Computed values

GeTiN2 (space group R-3m, #166), pressurized to 15 GPa
functional: DFT-PBE
V/N: 10 Å3/atom

GaInB2N4 (space group P4/mmm, #123)
functional: PET-MAD-S 1.6 (machine-learned potential)
lowest zone-centre optic mode frequency (negative when imaginary): -705.1 cm-1